orthorhombic Al₂Mo₃O₁₂, Mn_Mo, site 8d at 0.15 0.1 0.38 by r2SCAN with HSE06 band edges -> emission width at 300 K (hole capture at charge -1) 0.66 eV
ZnGa2S4 in P-42m, Co on Zn's site by r2SCAN with HSE06 band edges (remark: further charges may be stable) -> emission width at 300 K (electron capture at charge +1) 0.32 eV
MgGaF5 in C2221, interstitial Mg by r2SCAN with HSE06 band edges (remark: further charges may be stable) -> emission width at 300 K (hole capture at charge +1) 0.98 eV
ABW-type RbAlSiO₄, V_Rb by r2SCAN with HSE06 band edges (remark: further charges may be stable) -> emission width at 300 K (electron capture at charge 0) 0.82 eV
As₂O₅ in #19, W_As, site 4a at 0.12 0.65 0.9 by r2SCAN with HSE06 band edges (remark: further charges may be stable) -> emission width at 300 K (hole capture at charge 0) 0.65 eV
Rb₂ThF₆ in #189, Y_Th by r2SCAN with HSE06 band edges (remark: further charges may be stable) -> emission width at 300 K (electron capture at charge 0) 0.98 eV
zinc-blende GaAs in F-43m, P on Ga's site by DD-RSH-CAM -> emission width at 300 K (electron capture at charge +2) 0.27 eV
α-TiNBr in Pmmn, interstitial Ti by r2SCAN+rVV10 with HSE06 band edges (remark: further charges may be stable) -> emission width at 300 K (hole capture at charge +3) 0.45 eV
stibiocolumbite (NbSbO₄), Sn_Sb by r2SCAN with HSE06 band edges (remark: further charges may be stable) -> emission width at 300 K (electron capture at charge 0) 0.63 eV
BaSrAg₂Te₂F₂ in #99, V_F by r2SCAN with HSE06 band edges -> emission width at 300 K (hole capture at charge 0) 0.37 eV
Ca₄Ta₂O₉ in #14, Ti_Ta, site 4e at 0.33 0.51 0.16 by r2SCAN with HSE06 band edges -> emission width at 300 K (electron capture at charge 0) 0.76 eV
ordered In₀.₅Al₀.₅P in #122, V_P by r2SCAN with HSE06 band edges (remark: further charges may be stable) -> emission width at 300 K (hole capture at charge -1) 0.37 eV